## Y2ReFe3 in P63/mmc
r2SCAN results
maximum local moment m_max: 2.74 μB
J_s: 0.00 T
abs((N_↑ − N_↓)/(N_↑ + N_↓)) at E_F: 0.00 %
E(lowest non-FM order) − E(FM): -61 meV per magnetic atom

## Sc3Rh4TiTe4 in P-43m
r2SCAN results
maximum local moment m_max: 0.90 μB
J_s: 0.05 T
abs((N_↑ − N_↓)/(N_↑ + N_↓)) at E_F: 97 %
E(lowest non-FM order) − E(FM): 22 meV per magnetic atom

## La3Th4Ga3 in Im-3m
r2SCAN results
remark: the magnetic order is undecided
maximum local moment m_max: 0.12 μB
J_s: 0.06 T
abs((N_↑ − N_↓)/(N_↑ + N_↓)) at E_F: 8 %
E(lowest non-FM order) − E(FM): 2 meV per magnetic atom

## CrZn3P4 in Pca21
r2SCAN+rVV10 results
maximum local moment m_max: 2.76 μB
J_s: 0.00 T
abs((N_↑ − N_↓)/(N_↑ + N_↓)) at E_F: 0.00 %
E(lowest non-FM order) − E(FM): -122 meV per magnetic atom